A-La2O3, substitutional chromium impurity at the lanthanum site, charge +1, spin 1, about C3v symmetry, nucleus: Cr with 4 O at 1.77 to 1.82 Å, part of the defect and with the most spin / r²SCAN on HSE06 geometries (remark: not checked against measurements) / ⁵³Cr quadrupole coupling constant: -2.11 MHz